Relaxed structures from a DFT study of Al on Si's site near the interface of SiO2 on the polar faces of Al0.25Ga0.75N

They can include metastable forms and reference structures, such as a clean host or a free molecule. Learned potentials proposed many of the starting structures, and made any amorphous part.

A periodic cell (Al41Ga118H12N150O146Si65, net moment 1 μB), relaxed in HSE06:
532
Lattice="11.0371 11.4701 0 -11.9201 11.4701 0 0.8757 -0.6175 24.9292" pbc="T T T"
N -2.983 7.179 0.497
N -9.175 8.836 0.457
N 2.303 8.836 0.456
N -3.424 18.645 0.495
N -6.853 11.062 0.603
N 4.625 11.06 0.598
N -2.074 4.156 0.693
N 3.296 5.713 0.73
N 0.163 6.443 0.716
N -6.055 7.931 0.7
N 5.424 7.929 0.698
N -2.517 15.625 0.699
N 2.855 17.184 0.728
N -0.278 17.912 0.718
N -5.68 16.36 0.758
N 5.8 16.361 0.753
N -1.105 1.131 0.94
N 1.036 3.391 0.861
N -0.722 9.562 0.855
N -3.695 10.321 0.861
N 7.786 10.316 0.855
N -10.036 11.882 0.879
N 1.442 11.882 0.88
N -1.549 12.603 0.944
N -4.696 13.373 0.885
N 6.785 13.371 0.877
N 0.593 14.86 0.862
N -1.162 21.03 0.853
N -7.785 14.161 0.965
N 3.693 14.161 0.962
Ga -1.183 7.711 1.241
Ga -7.383 9.298 1.225
Ga 4.095 9.297 1.223
Ga -1.625 19.18 1.239
Ga -0.323 4.697 1.347
Ga -3.448 5.406 1.255
Ga 1.922 7.031 1.274
Ga -4.258 8.51 1.316
Ga 7.221 8.508 1.313
Al -10.423 10.062 1.287
Al 1.054 10.062 1.288
Ga -8.174 12.315 1.325
Ga 3.306 12.314 1.321
Ga -0.765 16.166 1.35
Ga -3.891 16.876 1.259
Ga 1.482 18.501 1.274
Ga -2.465 2.392 1.413
Ga 2.789 3.971 1.436
Al 5.019 6.171 1.385
Al -1.991 10.854 1.446
Al 9.489 10.852 1.442
Ga -5.127 11.553 1.365
Ga 6.354 11.551 1.356
Ga -2.908 13.862 1.42
Ga 2.347 15.44 1.431
Al 4.579 17.64 1.382
Al 0.594 1.652 1.466
Al 0.151 13.122 1.468
Ga -6.012 14.639 1.513
Ga 5.469 14.638 1.505
N -3.442 5.45 3.243
N -1.204 7.72 3.218
N -7.371 9.227 3.227
N 4.107 9.225 3.223
N 1.102 9.981 3.206
N -3.885 16.919 3.249
N -1.646 19.189 3.217
N 0.662 21.451 3.205
N 0.628 1.643 3.328
N -0.308 4.691 3.291
N 5.006 6.218 3.285
N 1.972 7.012 3.259
N -4.318 8.484 3.263
N 7.159 8.482 3.261
N -2.035 10.794 3.318
N 9.446 10.792 3.314
N -5.145 11.558 3.314
N 6.335 11.557 3.305
N -8.192 12.324 3.296
N 3.287 12.323 3.292
N 0.184 13.112 3.33
N -0.752 16.16 3.295
N 4.565 17.688 3.281
N 1.531 18.482 3.26
N 2.809 3.998 3.369
N -2.947 13.875 3.363
N 8.534 13.875 3.354
N -6.011 14.675 3.424
N 5.47 14.675 3.415
N 2.366 15.467 3.364
Ga 1.03 3.437 3.949
Ga -2.086 4.21 3.926
Al 3.261 5.75 3.914
Ga 0.166 6.482 3.879
Ga -2.964 7.221 3.896
Al -6.055 7.987 3.867
Al 5.423 7.988 3.869
Al 2.385 8.757 3.883
Ga -0.697 9.499 3.864
Ga -3.818 10.273 3.922
Ga 7.661 10.272 3.915
Ga -6.905 11.019 3.924
Ga 4.576 11.016 3.918
Ga -9.969 11.796 3.879
Ga 1.51 11.796 3.878
Ga -1.597 12.592 3.933
Ga 9.884 12.592 3.929
Ga 3.682 14.126 3.944
Ga 0.59 14.906 3.947
Ga -2.529 15.68 3.933
Al -5.602 16.446 3.925
Al 5.88 16.445 3.919
Al 2.821 17.218 3.91
Ga -0.277 17.951 3.878
Ga -3.407 18.692 3.896
Al 1.943 20.227 3.885
Ga -1.137 20.969 3.862
Ga -4.71 13.342 3.978
Ga 6.77 13.342 3.967
Ga -7.799 14.125 3.953
N 3.231 5.757 5.817
N -2.956 7.245 5.847
N -6.064 8.025 5.777
N 5.414 8.026 5.781
N 2.404 8.737 5.806
N -0.709 9.512 5.811
N -9.981 11.808 5.824
N 1.496 11.809 5.823
N -5.598 16.443 5.821
N 5.886 16.443 5.812
N 2.79 17.223 5.811
N -3.398 18.717 5.848
N 1.962 20.206 5.811
N -1.145 20.979 5.81
N 0.995 3.443 5.879
N -2.036 4.214 5.871
N 0.187 6.453 5.852
N -3.854 10.309 5.88
N 7.625 10.306 5.872
N -6.88 11.008 5.888
N 4.601 11.003 5.88
N -1.605 12.58 5.871
N 9.879 12.579 5.863
N -4.729 13.309 5.915
N 6.752 13.307 5.901
N -7.808 14.119 5.892
N 3.674 14.122 5.881
N 0.553 14.91 5.878
N -2.48 15.682 5.883
N -0.257 17.919 5.852
Al 1.927 6.986 6.427
Al -7.337 9.252 6.445
Ga 1.055 10.025 6.446
Ga 9.432 10.778 6.444
Al 1.486 18.449 6.419
Ga 0.616 1.621 6.468
Ga 2.779 3.961 6.458
Al -0.295 4.697 6.452
Ga -3.398 5.463 6.512
Ga 5.007 6.249 6.503
Ga -1.176 7.743 6.46
Ga -4.304 8.504 6.494
Ga 7.172 8.507 6.495
Al 4.137 9.251 6.451
Ga -2.047 10.778 6.454
Al -5.155 11.554 6.488
Al 6.326 11.554 6.477
Ga -8.222 12.309 6.479
Ga 3.264 12.311 6.463
Ga 0.173 13.089 6.465
Ga -2.939 13.864 6.462
Ga 8.542 13.866 6.452
Ga -6.027 14.658 6.489
Ga 5.458 14.657 6.48
Ga 2.339 15.425 6.453
Al -0.733 16.164 6.452
Ga -3.845 16.937 6.512
Ga 4.57 17.713 6.493
Ga -1.618 19.212 6.458
Ga 0.613 21.5 6.451
N -0.295 4.666 8.334
N 1.928 6.969 8.331
N -0.729 16.128 8.336
N 1.488 18.425 8.322
N 0.65 1.575 8.411
N 2.809 3.922 8.392
N -1.205 7.772 8.402
N -7.304 9.229 8.356
N 4.168 9.228 8.366
N 1.058 10.086 8.397
N -2.042 10.77 8.4
N 9.44 10.761 8.38
N -5.161 11.575 8.386
N 6.324 11.574 8.371
N -8.249 12.352 8.435
N 3.243 12.356 8.409
N 0.198 13.039 8.414
N -2.943 13.85 8.393
N 8.539 13.852 8.369
N -6.057 14.696 8.446
N 5.428 14.696 8.432
N 2.364 15.38 8.388
N -1.646 19.234 8.406
N 0.622 21.559 8.415
N -3.443 5.44 8.462
N 5.056 6.246 8.496
N -4.349 8.478 8.455
N 7.13 8.48 8.461
N -3.892 16.916 8.463
N 4.617 17.707 8.484
Ga 0.115 6.464 8.934
Ga 2.367 8.773 8.943
Al -7.809 14.146 8.939
Al 3.681 14.145 8.926
Ga -0.323 17.927 8.933
Ga 1.938 20.226 8.905
Ga 1.03 3.389 9.03
Ga -2.062 4.163 9.012
Ga 3.269 5.691 9.033
Ga -3.823 10.274 9.01
Ga 7.659 10.28 8.996
Ga -6.919 11.034 9.021
Ga 4.567 11.036 9.008
Al -9.968 11.834 9.037
Al 1.526 11.823 9.003
Ga -1.61 12.568 8.963
Ga 9.868 12.567 8.964
Ga -4.724 13.376 9.019
Ga 6.769 13.377 9.013
Ga 0.594 14.843 9.045
Ga -2.504 15.65 8.99
Ga 2.836 17.145 9.024
Ga -2.966 7.236 9.096
Al -6.064 7.998 9.133
Al 5.415 8.009 9.149
Ga -0.696 9.535 9.089
Al -5.606 16.423 9.134
Al 5.881 16.417 9.128
Ga -3.412 18.71 9.103
Ga -1.144 21.002 9.073
N -7.837 14.19 10.777
N 3.657 14.196 10.764
N 1.91 20.148 10.838
N -2.044 4.1 10.922
N 0.15 6.481 10.856
N 2.319 8.717 10.879
N -3.801 10.273 10.921
N 7.697 10.287 10.912
N 1.595 11.848 10.898
N -1.62 12.541 10.927
N 9.86 12.578 10.866
N -2.487 15.591 10.897
N -0.287 17.94 10.856
N 0.991 3.303 10.975
N 3.191 5.732 11.015
N -2.953 7.236 11.034
N -6.95 11.015 11.014
N 4.545 11.017 10.996
N -9.934 11.847 10.986
N -4.664 13.385 10.981
N 6.819 13.38 10.958
N 0.547 14.731 10.995
N 2.757 17.177 11.007
N -3.392 18.708 11.047
N -6.161 8.06 11.106
N 5.331 8.083 11.139
N -0.66 9.567 11.063
N -5.614 16.401 11.095
N 5.877 16.397 11.087
N -1.095 21.037 11.074
Al 1.864 6.973 11.175
Al 1.433 18.411 11.157
Ga 3.361 12.456 11.418
Al 0.547 1.534 11.543
Ga -0.281 4.67 11.514
Ga 9.434 10.825 11.534
Ga -5.128 11.569 11.523
Ga 6.356 11.582 11.509
Ga -8.13 12.458 11.473
Al 8.584 13.833 11.538
Al -2.903 13.869 11.455
Ga -0.713 16.116 11.511
Ga 2.741 3.896 11.645
Al -7.544 9.318 11.639
Al 3.917 9.344 11.649
Ga -10.305 10.039 11.56
Ga -2.066 10.764 11.622
Al 0.157 12.922 11.566
Ga 5.389 14.549 11.575
Ga -6.111 14.555 11.582
Ga 2.31 15.342 11.644
Ga -3.316 5.403 11.658
Ga -1.149 7.734 11.719
Ga -4.296 8.514 11.653
Ga 7.208 8.545 11.678
Ga 1.124 10.134 11.668
Ga -3.769 16.88 11.654
Ga -1.588 19.194 11.736
Ga 4.961 6.225 11.794
Ga 4.53 17.676 11.785
O 0.051 11.911 13.015
O -6.834 13.47 13.038
O -2.13 13.518 13.01
O 4.67 13.498 13.033
O -8.801 9.71 13.094
O 2.698 9.757 13.124
O 0.238 0.938 13.157
H 2.806 3.777 13.167
O -0.084 5.14 13.249
H -0.972 7.842 13.244
O 8.881 13.601 13.229
H 2.362 15.246 13.169
O -0.541 16.599 13.24
O -4.947 11.445 13.293
O 6.496 11.396 13.277
H -1.393 19.294 13.258
O -2.769 5.261 13.371
O -4.167 8.854 13.439
O 7.528 8.918 13.444
O -3.233 16.625 13.361
O 4.978 6.063 13.622
O -2.431 10.836 13.649
O 4.569 17.531 13.613
O 9.085 11.039 13.711
Si 9.862 12.549 13.936
Si -4.027 10.345 14.007
Si 7.501 10.412 14.026
Al -1.327 12.215 14.033
Si -1.383 5.235 14.182
Si -1.841 16.614 14.173
O 3.271 7.704 14.649
Si -6.7 13.751 14.647
Si 4.783 13.765 14.641
Si -8.467 9.295 14.68
Si 3.015 9.287 14.694
O 2.912 19.203 14.66
O -5.524 14.893 14.769
O 5.963 14.895 14.799
O 4.403 10.042 14.944
O -7.13 10.141 14.91
Si 4.139 6.364 14.963
Si 3.759 17.851 14.966
O 3.311 14.214 15.142
O -1.779 15.294 15.099
O -1.303 3.996 15.211
O 3.006 5.226 15.232
O -1.364 6.542 15.175
O -8.171 14.187 15.158
O 2.609 16.736 15.243
O -1.81 17.902 15.187
O -0.838 1.453 15.468
O -4.575 10.445 15.54
O 6.934 10.489 15.55
O 5.173 12.495 15.548
O -6.264 12.516 15.579
O -1.031 12.845 15.579
O 1.171 3.223 15.665
O 0.74 14.819 15.681
Si 2.697 3.748 15.817
O -9.604 9.532 15.804
O 1.89 9.557 15.826
Si 2.285 15.262 15.82
O -3.692 5.573 15.911
Si -6.098 10.939 15.858
Si 5.391 10.932 15.857
O -4.168 17.047 15.895
Si -0.394 2.942 15.992
Si -0.794 14.378 15.995
Si -4.799 15.538 16.075
Si 6.708 15.535 16.091
O -6.371 6.576 16.336
O 5.048 6.573 16.332
Si -2.502 6.652 16.297
Si -2.957 18.099 16.288
O -2.82 8.247 16.528
O 8.682 8.234 16.494
O -0.553 9.651 16.644
O -3.782 14.477 16.738
O 7.722 14.465 16.749
O -0.991 21.124 16.658
O -5.996 15.734 17.149
Si 0.974 9.398 17.167
O 5.523 15.734 17.18
Si 0.537 20.857 17.161
Si 9.482 9.369 17.349
O 2.958 3.8 17.388
Si -1.997 9.383 17.354
O -6.567 10.58 17.354
O 4.93 10.595 17.36
O 2.58 15.279 17.387
O -1.289 14.596 17.543
O -0.826 3.042 17.561
O -2.873 10.724 17.621
O 8.607 10.709 17.634
Si 5.588 5.761 17.663
Si 5.184 17.235 17.676
O -1.979 6.169 17.752
O -2.457 17.628 17.751
O 1.086 7.944 17.921
O 0.642 19.404 17.917
Si -2.375 2.95 18.076
Si -2.828 14.445 18.058
O -10.021 10.532 18.224
O 1.431 10.543 18.239
O -4.523 6.272 18.506
O 6.918 6.268 18.493
Si 3.127 4.612 18.749
O 4.386 5.635 18.724
O 3.974 17.122 18.732
O -2.992 13.053 18.84
Si 2.72 16.092 18.75
O -2.042 20.357 18.847
Si -3.015 5.764 18.929
O -1.582 8.92 18.852
Si -6.527 11.02 18.907
Si 4.956 11.025 18.915
Si -3.43 11.514 18.945
O 8.48 13.038 18.868
Si -3.494 17.233 18.929
O 1.83 5.548 18.99
Si 8.051 11.495 18.962
O 1.412 17.016 18.979
O -2.857 4.151 19.067
O -7.42 12.362 19.116
O 4.067 12.37 19.121
O -3.342 15.621 19.066
O -5.003 11.424 19.17
O 6.48 11.411 19.195
Si 1.394 7.076 19.283
Si 0.952 18.534 19.278
Si -10.217 11.091 19.747
O 3.396 3.428 19.802
O -7.007 9.735 19.794
O 4.468 9.739 19.795
Si 1.255 11.104 19.762
O 2.972 14.908 19.808
O 2.11 1.171 19.954
O 2.627 7.82 20.012
O 1.677 12.651 19.962
O 2.174 19.29 20.014
Si -8.329 13.322 20.073
Si 3.158 13.33 20.077
Si -1.512 9.848 20.186
Si 9.971 9.822 20.176
O 11.21 10.845 20.16
O -0.272 10.871 20.198
O -2.545 6.482 20.29
O 0.117 6.912 20.288
O -2.803 10.796 20.256
O 8.682 10.771 20.267
O -3.009 17.952 20.286
O -0.334 18.348 20.27
Si -8.193 9.11 20.715
Si 3.285 9.114 20.718
O -9.314 10.269 20.801
O 2.161 10.27 20.804
Si -1.28 7.134 21.063
Si -1.727 18.583 21.052
O -1.441 8.725 21.324
O -1.861 20.175 21.318
O -7.579 13.36 21.499
O 3.904 13.364 21.505
O -6.123 11.223 22.106
O 5.356 11.222 22.106
O -7.833 8.661 22.241
O 3.647 8.666 22.244
O -1.373 6.475 22.573
Si -6.674 12.636 22.6
Si 4.806 12.634 22.603
O -1.822 17.927 22.563
O 5.364 4.209 23.236
O -5.33 8.642 23.183
O 6.154 8.637 23.179
O 4.924 15.68 23.233
O 0.002 4.29 23.296
O 1.573 7.311 23.258
O -0.438 15.757 23.304
O 1.13 18.781 23.261
O -1.262 1.923 23.39
O -2.692 4.104 23.395
O 2.766 4.704 23.357
O -4.074 6.262 23.409
O 7.403 6.258 23.408
O -5.487 13.42 23.38
O -1.707 13.393 23.395
O 5.993 13.419 23.383
O -3.134 15.575 23.403
O 2.326 16.174 23.355
O 1.554 0.872 23.522
Ga -5.453 10.38 23.541
Ga 6.027 10.375 23.538
O 1.111 12.344 23.525
O 4.681 6.618 23.559
O -2.747 8.335 23.584
O 8.741 8.328 23.577
Si 2.713 8.38 23.559
O -1.138 10.349 23.65
O 10.343 10.347 23.643
O -3.71 10.911 23.596
O 7.771 10.904 23.59
O 4.241 18.089 23.559
Si 2.273 19.848 23.558
Ga 1.204 5.572 23.691
Si -2.518 6.751 23.687
O -9.453 9.862 23.687
O 2.021 9.863 23.688
O -7.789 12.13 23.743
O 3.689 12.128 23.743
Ga -4.898 15.191 23.735
Ga 6.583 15.192 23.731
Ga 0.764 17.041 23.693
Si -2.96 18.213 23.682
Si -1.262 3.465 23.805
Si -1.705 14.935 23.812
Ga -0.192 0.591 23.889
Si 4.213 5.082 23.859
Si -5.322 7.239 23.853
Si 6.156 7.236 23.852
Ga -0.635 12.063 23.893
Si 3.773 16.552 23.857
Si -2.61 9.858 24.023
Si 8.872 9.851 24.016
Si -9.193 11.414 24.05
Si 2.283 11.414 24.051
H 1.941 2.754 24.767
H 0.098 9.045 24.766
H -3.856 12.724 24.791
H 7.624 12.723 24.783
H 1.494 14.222 24.768
H -0.34 20.512 24.763
H -6.814 13.579 24.882
H 4.665 13.579 24.878
